Simulation summary

Pb5ZrTi4O15 (Cmm2), Ti vacancy, site 4e at 0 0.3 0.45 / r2SCAN with HSE06 band edges (remark: further charges may be stable) / (+/0) donor level above the valence band: 0.35 eV / donor ionization energy (+/0): 2.86 eV / (0/4-) transition level above the valence band: 0.56 eV / (0/4-) transition level below the conduction band: 2.65 eV
Ag2Al2TeS3 (#5), Te-on-Al antisite defect / HSE06 / (+/0) donor level above the valence band: 1.08 eV / donor ionization energy (+/0): 1.51 eV / acceptor ionization energy (0/-): 1.46 eV / (0/-) acceptor level below the conduction band: 1.14 eV / (-/2-) double acceptor level above the valence band: 2.30 eV / (-/2-) double acceptor level below the conduction band: 0.29 eV
SrGa2Si2O8 (P21/c), Al on Si's site, site 4e at 0.06 0.08 0.74 / r2SCAN with HSE06 band edges (remark: further charges may be stable) / acceptor ionization energy (0/-): 2.10 eV / (0/-) acceptor level below the conduction band: 3.86 eV
Ca5Bi3F (calcium bismuth fluoride) (#140), Sn atom occupying a Bi lattice site, Wyck. 4a, frac. coords. 0 0 0.25 / HSE06 / acceptor ionization energy (0/-): 0.00 eV / (0/-) acceptor level below the conduction band: 0.42 eV
Ti2SnO6 (titanium tin oxide) (#162), Al atom occupying a Ti lattice site / HSE06 (remark: further charges may be stable) / acceptor ionization energy (0/-): 0.72 eV / (0/-) acceptor level below the conduction band: 2.75 eV
CaWO4 (I41/a), La on Ca's site / HSE06 (remark: further charges may be stable) / (+/0) donor level above the valence band: 4.95 eV / donor ionization energy (+/0): 0.74 eV
tetragonal GeO2, complex of a missing O atom and an As atom occupying a Ge lattice site / PBE0 / (3+/+) transition level above the valence band: 1.89 eV / (+/-) transition level above the valence band: 4.02 eV
BiScO3 (R3c), interstitial H / r2SCAN with HSE06 band edges / (+/-) transition level above the valence band: 3.12 eV / (+/-) transition level below the conduction band: 1.17 eV